DFT results

formula, symmetry, method, remark, result
YCo2NiGa4, R-3m, r2SCAN, -, modulus of rigidity (G) 61.1 GPa; Young's modulus (Y) 155 GPa; Poisson ratio 0.27; crystal density 7.48 g/cm³; bulk modulus B 109 GPa; universal anisotropy 1.6
BaHfSi2O7, C2, r2SCAN shifted to the HSE06 gap, -, "n (λ = 589 nm, E at 6° to c) 1.76; refractive index for 589 nm light polarised parallel to the b-axis 1.79; refractive index at 589 nm for light polarized almost perpendicular to the bc plane 1.80"
PbErCuSe3, Pnma, r2SCAN, -, n(Se 4p) per atom summed over filled states 4.7; occupied Se 4p band centre relative to the VBM -2.82 eV
LaBiO2S, P3m1, r2SCAN shifted to the HSE06 gap, -, long-wavelength refractive index 2.51; high-frequency dielectric constant 6.32; index of refraction n for 589 nm light 2.65; static electronic birefringence 0.042; birefringence value (Δn) at λ = 589 nm 0.045; Abbe number 15
Tl3DyBi2S6, C2/m, r2SCAN+rVV10, 4f levels left out, computed smallest direct gap 1.62 eV
ZrCoZnIn, F-43m, r2SCAN, -, average QTAIM charge of Zr 1.30 e; average QTAIM charge of Co -0.82 e; average QTAIM charge of Zn -0.40 e; average QTAIM charge of In -0.07 e
MgAl2TeO6, C2/c, r2SCAN, -, electric field gradient Vzz at Mg 1.42 ×10²¹ V/m²; asymmetry parameter of the electric field gradient at Mg 0.58; Mg quadrupolar coupling constant CQ (absolute value) 6.84 MHz; highest nuclear quadrupole resonance frequency of magnesium 1.94 MHz; electric field gradient Vzz at Al 1.79 ×10²¹ V/m²; asymmetry parameter of the electric field gradient at Al 0.95
Dy2Rh3Ge5, Ibam, r2SCAN, -, ⟨ε2^inter⟩ (800–2500 nm) 30
Na3MnCr2Se6, C2/m, r2SCAN, -, Cr–Se nearest-neighbor distance 2.56 Å; Mn–Se nearest-neighbor distance 2.57 Å; Na–Se nearest-neighbor distance 2.90 Å
Ba(OH)Br·2H2O, P4/nmm, r2SCAN+rVV10, -, Br quadrupolar coupling constant CQ (absolute value) 25.6 MHz; highest nuclear quadrupole resonance frequency of bromine 12.8 MHz
BaSn2Te3, C2/c, HSE06, -, computed smallest direct gap 1.27 eV; computed SOC-corrected band gap 1.13 eV; computed smallest same-k valence-to-conduction gap with SOC 1.13 eV
In2HfI2Br4, C2/m, r2SCAN+rVV10, -, hole effective mass along [010] 0.71 m_e; hole band mass in a direction inclined at 13° to [100] 1.2 m_e; hole effective mass at 13° from the c* axis 1.8 m_e
Ta2Sn, I4/mmm, r2SCAN, -, C_abs/V of a small sphere in water (400–700 nm) 11 μm²/μm³; C_abs/V of a small sphere in water (700–1350 nm) 4.4 μm²/μm³
Mn4FeGe3, P-31m, r2SCAN, -, V/N 13.9 Å³ per atom
NaBeTiTe3, P2_1/m, HSE06, -, computed energy band gap 0.59 eV
ScNiRhPt, Pmmm, r2SCAN, -, volume scaling exponent of the magnetic moment 1.19; bulk modulus B 189 GPa
NH4B3O5, C2/c, HSE06, -, computed smallest direct gap 7.68 eV; computed SOC-corrected band gap 7.68 eV
CsBi(SeO4)2, R-3, r2SCAN, -, electric field gradient Vzz at Cs 7.30 ×10²¹ V/m²; asymmetry parameter of the electric field gradient at Cs 0.00; Cs quadrupolar coupling constant CQ (absolute value) 0.605 MHz; highest nuclear quadrupole resonance frequency of cesium 0.130 MHz; electric field gradient Vzz at Bi -2.81 ×10²¹ V/m²; asymmetry parameter of the electric field gradient at Bi 0.00
Sr2PN3, Cmcm, HSE06, -, computed energy band gap 2.83 eV
TlRh(CO3)2, R-3, r2SCAN, -, electron eff. mass (ab plane) 4.4 m_e; electron m* (∥ c) 34 m_e
C7H6CuN4, Cmcm, HSE06, -, largest sphere-integrated Cu moment magnitude 0.69 Bohr magnetons
Y2O2Se, P63/mmc, r2SCAN, -, E_f -3.42 eV atom⁻¹
ordered Sr0.5Ca0.5MgF4, I-4, r2SCAN, -, Ca quadrupolar coupling constant CQ (absolute value) 0.378 MHz; highest nuclear quadrupole resonance frequency of calcium 0.081 MHz
Mg2FeAsO6, R3, r2SCAN+U, -, E_f -2.17 eV atom⁻¹